DFT results

* zinc-blende GaAs (F-43m), Pd substituting for Ga (Pd_Ga), μ_tot(q = +1) = 2 μB, μ_tot(q = 0) = 3 μB: HISS (remark: the spin is unsure; this method missed its lab check) (+1/0) defect level above the top of the valence band 0.07 eV, (+1/0) defect level below the bottom of the conduction band 1.65 eV
* wurtzite GaN, complex formed by a vacancy on the N sublattice and S substituting for N (V_N–S_N), μ_tot(q = +1) = 1 μB, μ_tot(q = 0) = 0 μB: HISS (remark: this method missed its lab check) (+1/0) defect level above the top of the valence band 2.96 eV, (+1/0) defect level below the bottom of the conduction band 1.10 eV
* rutile SnO2, O self-interstitial (O_i), μ_tot(q = +1) = 1 μB, μ_tot(q = 0) = 0 μB: HISS (remark: this method missed its lab check) (+1/0) defect level above the top of the valence band 1.54 eV, (+1/0) defect level below the bottom of the conduction band 2.51 eV
* B3 AlAs, vanadium substituting for Al, minimum-energy configuration at every charge state: r2SCAN (remark: not checked against measurements) (0/−1) defect level above the top of the valence band 1.62 eV, pressure derivative of the (0/-1) level position above the valence-band maximum 18 meV/GPa, pressure coefficient of EC − ε(0/-1) -37 meV/GPa
* an extra Ti atom in amorphous HfSiO4, mean over cells' lowest sites: DD-PBE0 on r2SCAN geometries (remark: not checked against measurements; a learned potential made the glass; this method may prefer other sites) (+3/+2) defect level above the top of the valence band 4.36 eV, (+2/0) defect level above the top of the valence band 5.21 eV
* extra Ir atom in organosilicate glass (SiCOH) with one methyl group to each Si, ground-state site in each structural model, averaged over models: DD-PBE0 on r2SCAN geometries (remark: not checked against measurements; the glass is a bond-switching model) (+1/0) defect level above the top of the valence band 4.55 eV, (0/−1) defect level above the top of the valence band 5.97 eV
* monoclinic HfO2 (P21/c), complex formed by an interstitial Cu atom and Sr substituting for Hf (Cu_i–Sr_Hf), minimum-energy configuration at every charge state: r2SCAN (remark: not checked against measurements) (0/−1) defect level above the top of the valence band 2.14 eV, pressure derivative of the (0/-1) level position above the valence-band maximum -25 meV/GPa, pressure coefficient of EC − ε(0/-1) 30 meV/GPa
* MgZnO2 (Pmc21), Ir substituting for Mg (Ir_Mg), ordered alloy: r2SCAN with HSE06 band edges (remark: spin-orbit coupling matters here, and is left out; less sure for a partly filled d or f shell; an unsure finite-size correction; the host's gap may be too narrow) (+3/+2) defect level above the top of the valence band 1.06 eV, (+3/+2) defect level below the bottom of the conduction band 2.80 eV
* α-Bi2Se3, interstitial N atom (N_i): r2SCAN+rVV10 with HSE06 band edges (remark: a lower state may be missing; spin-orbit coupling matters here, and is left out; this method missed its lab check) (+1/−1) defect level above the top of the valence band 0.30 eV, (+1/−1) defect level below the bottom of the conduction band 0.51 eV
* single Rh interstitial in borosilicate glass containing four B per 15 Si atoms, ground-state site in each structural model, averaged over models: r2SCAN+rVV10 on r2SCAN geometries (remark: not checked against measurements; the glass is a bond-switching model) (+2/+1) defect level above the top of the valence band 0.53 eV, (+1/0) defect level above the top of the valence band 3.23 eV, (0/−1) defect level above the top of the valence band 4.19 eV
* hexagonal La2O3, Ni substituting for La (Ni_La), μ_tot(q = +2) = 5 μB, μ_tot(q = +1) = 4 μB: DD-r2SCAN (remark: the same atoms are lower as another defect; the spin is unsure; the host itself traps this carrier about as well) (+2/+1) defect level above the top of the valence band 1.16 eV, (+2/+1) defect level below the bottom of the conduction band 4.87 eV
* HfZrO4 (P-1), interstitial F atom (F_i), ordered alloy: HSE06 (remark: a lower state may be missing; the host's gap may be too narrow; the guest may have taken a host atom's site; this method missed its lab check) (+3/+1) defect level above the top of the valence band 0.74 eV, (+3/+1) defect level below the bottom of the conduction band 4.71 eV
* extra cobalt atom in amorphous SiOₓ where x = 1.5, ground-state site in each structural model, averaged over models: PBEsol on r2SCAN geometries (remark: not checked against measurements; the glass is a bond-switching model) (0/−1) defect level above the top of the valence band 1.29 eV
* alpha-Al2O3 (R-3c), interstitial Ni atom (Ni_i), μ_tot(q = +3) = 1 μB, μ_tot(q = +2) = 2 μB: HSE06 (+3/+2) defect level above the top of the valence band 0.57 eV, (+3/+2) defect level below the bottom of the conduction band 7.54 eV
* 2H-MoSe2 (P63/mmc), interstitial Cr: r2SCAN+rVV10 with HSE06 band edges (remark: a lower state may be missing; less sure for a partly filled d or f shell; a charge may not be stable) (+2/+1) defect level above the top of the valence band 0.17 eV, (+2/+1) defect level below the bottom of the conduction band 1.22 eV
* zircon (ZrSiO4), complex formed by P substituting for Si and La substituting for Zr (P_Si–La_Zr), minimum-energy configuration at every charge state: HSE06 (remark: not checked against measurements) (+1/0) defect level above the top of the valence band 0.25 eV, pressure derivative of the (+1/0) level position above the valence-band maximum -6 meV/GPa, pressure coefficient of EC − ε(+1/0) 33 meV/GPa
* Si2CN4 (Aea2), Pt on Si's site: r2SCAN with HSE06 band edges (remark: not converged with the cell's size; spin-orbit coupling matters here, and is left out; less sure for a partly filled d or f shell; a charge may not be stable; the carriers may be the host's own; the host's gap may be too narrow) (+2/+1) defect level above the top of the valence band 0.06 eV, (+2/+1) defect level below the bottom of the conduction band 5.72 eV
* Mg adatom on a freestanding 2H-MoTe2 monolayer: dielectric-dependent range-separated hybrid r2SCAN (remark: such values missed their lab check) (+1/0) defect level above the top of the valence band 0.93 eV, (+1/0) defect level below the bottom of the conduction band 0.98 eV, (+1/0) transition level referenced to vacuum -4.47 eV
* C (Fd-3m), W at a substitutional site (W_C), μ_tot(q = +2) = 0 μB, μ_tot(q = +1) = 1 μB: HSE06 (+2/+1) defect level above the top of the valence band 0.42 eV, (+2/+1) defect level below the bottom of the conduction band 4.88 eV
* cristobalite-like GeSe2 (I-42d), interstitial Ti: r2SCAN+rVV10 with HSE06 band edges (remark: a lower state may be missing; less sure for a partly filled d or f shell; a charge may not be stable) (+2/+1) defect level above the top of the valence band 1.16 eV, (+2/+1) defect level below the bottom of the conduction band 1.21 eV, (+1/0) defect level above the top of the valence band 1.25 eV, (+1/0) defect level below the bottom of the conduction band 1.12 eV, (−2/−3) defect level above the top of the valence band 2.15 eV, (−2/−3) defect level below the bottom of the conduction band 0.23 eV
* α-quartz GeO2, vacancy on the O sublattice (V_O), M_tot = 1 μ_B at q = +1, M_tot = 0 μ_B at q = 0, metastable state at q = 0: HISS (remark: one charge is never the lowest (negative U); this method missed its lab check) (+1/0) defect level above the top of the valence band 4.47 eV, (+1/0) defect level below the bottom of the conduction band 2.44 eV
* wurtzite ZnO (P63mc), complex formed by S substituting for O and Cu substituting for Zn (S_O–Cu_Zn), minimum-energy configuration at every charge state: DD-r2SCAN (remark: its two charges lie on unlike sites or axes; not checked against measurements) (+2/+1) defect level above the top of the valence band 0.52 eV, pressure derivative of the (+2/+1) level position above the valence-band maximum -57 meV/GPa, pressure coefficient of EC − ε(+2/+1) 73 meV/GPa
* MgO (Fm-3m), N on O's site next to Ti on Mg's site, in its lowest form at each charge: DD-r2SCAN (remark: not checked against measurements) (+1/0) defect level above the top of the valence band 4.92 eV, pressure derivative of the (+1/0) level position above the valence-band maximum 10 meV/GPa, pressure coefficient of EC − ε(+1/0) 55 meV/GPa
* MgZn3Se4 (P-43m), Bi on Zn's site, an ordered alloy: HSE06 (remark: spin-orbit coupling matters here, and is left out; a charge may not be stable; a lower state may be missing; the host's gap may be too narrow) (+2/+1) defect level above the top of the valence band 0.01 eV, (+2/+1) defect level below the bottom of the conduction band 2.63 eV